DFT results

Q: What does r2SCAN+U give for pyroxene CaMnGe2O6 (300 K)?
A: The median free path (heat carriers) is 20 nm, the median speed (heat carriers) is 3.0 km/s and the median lifetime (heat carriers) is 6.6 ps.

Task: estimate the r²SCAN result for intermetallic NiPd2Zn3 in P4/mmm.
Answer: plasma energy (a) 5.9 eV and plasma energy (c) 7.5 eV

Q: What does r²SCAN give for Sr2CuO2Cl in R-3m (300 K)?
A: The median free path (heat carriers) is 18 nm, the median speed (heat carriers) is 2.1 km/s and the median lifetime (heat carriers) is 8.0 ps.

Task: estimate the r²SCAN result for Tb5O4(SeO3)2Cl3 in C2/m.
Answer: strongest infrared line 345 cm-1, strongest infrared line's intensity 2125 km/mol, total infrared intensity 12281 km/mol and highest polar longitudinal frequency 946 cm-1

Q: What does r²SCAN give for the scandium tungsten oxide Sc6WO12 in R-3?
A: The electronic permittivity is 4.82, the ionic permittivity is 25.3, the refractive index is 2.19, the birefringence is 0.051, the reflectance below the gap is 0.140 and the electronic polarisability is 28.8 Å³ per formula unit.

Task: estimate the HSE06 result for the Ge 3d5/2 core level of GeSiO4 in P3121.
Answer: binding energy from the valence band top 28.47 eV

Task: estimate the r²SCAN result for the thallium copper hafnium selenide TlCuHfSe3 in Cmcm.
Answer: electronic permittivity 10.4, ionic permittivity 34.4, refractive index 3.23, birefringence 0.478, reflectance below the gap 0.278 and electronic polarisability 26.0 Å³ per formula unit

Task: estimate the r²SCAN result for cubic ZrW2O8 in P213 (remark: signs depend on the cell's orientation).
Answer: piezoelectric strain coefficient (d14) 6.3 pC/N